According to DD-r²SCAN, C on As's site next to a vacancy of Ga in zinc-blende GaAs [F-43m] (net spin 2 μB at charge -2 and 1 μB at charge -3) (remark: the pair isn't bound at some charges; such values missed their lab check) has an E_em^vert (e⁻ capture, initial q = -2) of 0.45 eV, a vertical photoionization energy for electron emission from charge state -3 of 0.78 eV, a classical (Franck-Condon) emission energy for radiative hole capture at charge -3 of 0.57 eV and a vertical optical transition energy for hole ionization at q = -2 of 0.90 eV.

According to HSE06, a pair made of Ga incorporated on the Si sublattice and vanadium incorporated on the Si sublattice in 4H-SiC (on the hexagonal site of Si and the quasi-cubic site of Si, net spin 0 μB at charge 0 and 1 μB at charge -1) (remark: such energies were too low in their lab check) has an E_em^vert (e⁻ capture, initial q = 0) of 1.23 eV, a vertical photoionization energy for electron emission from charge state -1 of 1.95 eV, a classical (Franck-Condon) emission energy for radiative hole capture at charge -1 of 1.19 eV and a vertical optical transition energy for hole ionization at q = 0 of 1.91 eV.

At the r²SCAN level, N incorporated on the O sublattice in ferroelectric orthorhombic HfO2 (on the O site with 3 Hf neighbours at a mean 2.10 Å, net spin 1 μB at charge 0 and 0 μB at charge -1, in a metastable form at charge -1) (remark: such energies were too low in their lab check) shows an E_em^vert (e⁻ capture, initial q = 0) of 2.21 eV, a vertical photoionization energy for electron emission from charge state -1 of 4.44 eV, a classical (Franck-Condon) emission energy for radiative hole capture at charge -1 of 0.50 eV and a vertical optical transition energy for hole ionization at q = 0 of 2.73 eV.

According to HSE06, Y incorporated on the Zr sublattice in HfZrO4 [Pc] (net spin 2 μB at charge +1 and 1 μB at charge 0) (remark: the same atoms are lower as another defect; such energies were too low in their lab check) has an E_em^vert (e⁻ capture, initial q = +1) of 3.95 eV.

At the HISS level, an aluminum–nitrogen divacancy (Va_Al–Va_N) in AlN (net spin 1 μB at charge +1 and 0 μB at charge 0, in a metastable form at charge 0) (remark: such values missed their lab check) shows an E_em^vert (e⁻ capture, initial q = +1) of 3.47 eV, a vertical photoionization energy for electron emission from charge state 0 of 5.27 eV, a classical (Franck-Condon) emission energy for radiative hole capture at charge 0 of 1.35 eV and a vertical optical transition energy for hole ionization at q = +1 of 3.15 eV.

According to DD-r²SCAN, interstitial O in cubic Y2O3 [Ia-3] (net spin 1 μB at charge -1 and 0 μB at charge -2) (remark: one charge is never the lowest (negative U); the host also self-traps holes; such values missed their lab check) has a classical (Franck-Condon) emission energy for radiative hole capture at charge -2 of 0.97 eV and a vertical optical transition energy for hole ionization at q = -1 of 4.14 eV.

At the r²SCAN level, a Hf–Mg defect pair (Hf_Si–Mg_Si) in β-Si3N4 (net spin 1 μB at charge -1 and 0 μB at charge -2) (remark: such energies were too low in their lab check) shows an E_em^vert (e⁻ capture, initial q = -1) of 3.22 eV and a vertical optical transition energy for hole ionization at q = -1 of 1.77 eV.

According to HISS, a Ca–vacancy defect pair (Ca_Ga–Va_O) in monoclinic Ga2O3 (on the Ga site with 6 O neighbours at a mean 2.00 Å and the O site with 3 Ga neighbours at a mean 1.87 Å, net spin 1 μB at charge 0 and 0 μB at charge -1, in a metastable form at charge 0) (remark: one charge is never the lowest (negative U); such values missed their lab check) has an E_em^vert (e⁻ capture, initial q = 0) of 0.82 eV and a vertical photoionization energy for electron emission from charge state -1 of 3.97 eV.

At the HSE06 level, C incorporated on the O sublattice in baddeleyite (ZrO2) (on the O site with 3 Zr neighbours at a mean 2.09 Å, net spin 1 μB at charge +5 and 0 μB at charge +4, in a metastable form at charge +4) (remark: it has rearranged away from the named sites; one charge is never the lowest (negative U); the host also self-traps holes; such energies were too low in their lab check) shows a classical (Franck-Condon) emission energy for radiative hole capture at charge +4 of 0.92 eV and a vertical optical transition energy for hole ionization at q = +5 of 4.28 eV.

At the r²SCAN level, a vacancy of O in α-quartz GeO2 [P3121] (net spin 1 μB at charge +1 and 0 μB at charge 0, in a metastable form at charge 0) (remark: one charge is never the lowest (negative U); such energies were too low in their lab check) shows an E_em^vert (e⁻ capture, initial q = +1) of 0.36 eV, a vertical photoionization energy for electron emission from charge state 0 of 2.75 eV, a classical (Franck-Condon) emission energy for radiative hole capture at charge 0 of 1.46 eV and a vertical optical transition energy for hole ionization at q = +1 of 3.86 eV.

At the DD-r²SCAN level, Ru incorporated on the Ti sublattice in rutile TiO2 [P4_2/mnm] (net spin 1 μB at charge -1 and 0 μB at charge -2) (remark: depends on the cell's size; the host also self-traps holes; such values missed their lab check) shows a classical (Franck-Condon) emission energy for radiative hole capture at charge -2 of 2.27 eV and a vertical optical transition energy for hole ionization at q = -1 of 3.28 eV.

According to HSE06, a N–vacancy defect pair (N_O–Va_O) in α-Al2O3 (net spin 0 μB at charge +3 and 1 μB at charge +2, in a metastable form at charge +2) (remark: it has rearranged away from the named sites; a lower electronic state was found; such energies were too low in their lab check) has an E_em^vert (e⁻ capture, initial q = +3) of 2.27 eV and a vertical optical transition energy for hole ionization at q = +3 of 5.84 eV.

At the DD-r²SCAN level, a Ga–Zr defect pair (Ga_Si–Zr_Si) in alpha-quartz SiO2 [P3_221] (net spin 1 μB at charge 0 and 0 μB at charge -1) (remark: the pair isn't bound at some charges; such values missed their lab check) shows an E_em^vert (e⁻ capture, initial q = 0) of 5.34 eV, a vertical photoionization energy for electron emission from charge state -1 of 8.76 eV, a classical (Franck-Condon) emission energy for radiative hole capture at charge -1 of 1.83 eV and a vertical optical transition energy for hole ionization at q = 0 of 5.24 eV.

According to DD-r²SCAN, Co incorporated on the La sublattice in hexagonal La2O3 [P-3m1] (net spin 2 μB at charge -2 and 1 μB at charge -3) (remark: it has rearranged away from the named sites; a lower electronic state was found; the host also self-traps holes; such values missed their lab check) has a classical (Franck-Condon) emission energy for radiative hole capture at charge -3 of 4.43 eV.

According to r²SCAN, the Be–vacancy pair (Be_C–Va_C) in diamond (C) (net spin 1 μB at charge -1 and 2 μB at charge -2) (remark: such energies were too low in their lab check) has an E_em^vert (e⁻ capture, initial q = -1) of 1.92 eV, a vertical photoionization energy for electron emission from charge state -2 of 2.13 eV, a classical (Franck-Condon) emission energy for radiative hole capture at charge -2 of 2.23 eV and a vertical optical transition energy for hole ionization at q = -1 of 2.44 eV.